- monoclinic HfO2 (space group P21/c), Y_{Hf}-N_{O} complex, charge +3, spin 1/2, on the O site with 3 Hf at a mean 2.08 Å, about C1 symmetry, nucleus: Hf with 7 O at 2.03 to 2.49 Å, 3.41 Å from the atom with the most spin: PBEsol on HSE06 geometries net spin on the atom (in its Voronoi cell) 0.009 electrons
- 4H-SiC, Cd_{Si}, 4H polytype, charge -1, spin 1/2, on the hexagonal site of Si, about C1 symmetry, nucleus: Si with 4 C at 1.84 to 1.89 Å, 1.84 Å from the atom with the most spin, mean of 2 alike: HSE06 net spin on the atom (in its Voronoi cell) 0.002 electrons, net s spin on the atom (in its PAW sphere) -0.003 electrons, net p spin on the atom (in its PAW sphere) -0.007 electrons, net d spin on the atom (in its PAW sphere) 0.008 electrons